First-principles data

## ScPdP in P-62m
vdW-DF-C09 results
formation energy from the elements: -1.32 eV/atom

## Zr3Zn in No. 139
PET-OMAD-S (machine-learned potential) results
formation energy from the elements: -0.13 eV/atom

## Sr3Ca5As4 in No. 5
PET-OMat-S (machine-learned potential) results
formation energy from the elements: -0.87 eV/atom

## NaYBi2O6 in No. 146
r²SCAN results
formation energy from the elements: -1.88 eV/atom

## Pd2InCu3 in No. 123
BEEF-vdW results
formation energy from the elements: -0.11 eV/atom

## RuCuNiAl3 in P3m1
HSE results
remark: doubtful: it includes the strain energy of another functional's geometry
formation energy from the elements: -0.60 eV/atom

## AlCu in No. 141
r²SCAN results
formation energy from the elements: -0.14 eV/atom
expt.: AlCu (η2, C2/m): formation enthalpy -39.9 kJ/mol, or -0.207 eV/atom

## Mg3ZnS3Te in No. 160
HSE results
formation energy from the elements: -1.24 eV/atom

## GaAlAsN in No. 156
HSE results
remark: doubtful: it includes the strain energy of another functional's geometry
formation energy from the elements: -0.31 eV/atom

## AgCuBr6 in No. 148
SevenNet-l3i5 (machine-learned potential) results
remark: doubtful: it relaxed to a cell whose proportions differ from the given one's by over 8%
formation energy from the elements: -0.16 eV/atom

## NaCaLaH6 in No. 143
PET-MAD-S 1.6 (machine-learned potential) results
formation energy from the elements: -0.56 eV/atom

## Mg2LaCu in No. 216
r²SCAN results
formation energy from the elements: -0.08 eV/atom

## Zr2AlC in No. 160
HSE results
formation energy from the elements: -0.77 eV/atom

## LaAg3Al in No. 8
GGA-PBEsol results
formation energy from the elements: -0.25 eV/atom

## Sr2PtAu in No. 38
RPA@r2SCAN results
formation energy from the elements: -0.80 eV/atom

## Pd2Te in P63/mmc
MACE-MPA-0 (machine-learned potential) results
formation energy from the elements: -0.27 eV/atom